Computed values

Task: estimate the r2SCAN+rVV10 result for W3MoTe6Se2 (space group P-6m2).
Answer: W-projected mean phonon frequency 149 cm^-1, Mo-projected mean phonon frequency 208 cm^-1, Te-projected mean phonon frequency 147 cm^-1 and Se-projected mean phonon frequency 175 cm^-1